First-principles data

formula  symmetry  system  method  remark  result
Eu2HgCd  Fm-3m  on the lattice of Eu2HgIn  PBEsol  doubtful  electronic DOS in a window of about ±0.2 eV centered on the Fermi energy 1.105 states/eV per atom; near-E_F spin polarization 49.96 %
LiNaAs2Se4  Cm  +2% [010] uniaxial strain, lateral dimensions fixed  LDA  -  directionally averaged hole effective mass (harmonic mean) 0.735 m₀